Simulation summary

- Ca$_{2}$Ga$_{2}$O$_{5}$ (Ima2, No. 46), O-site P (6-fold site), substitution level 1/20: GGA-PBEsol calculated energy gap between occupied and unoccupied states 0.458 eV
- In2Ga3PAs4 (Cm): LDA calculated energy gap between occupied and unoccupied states 0.066 eV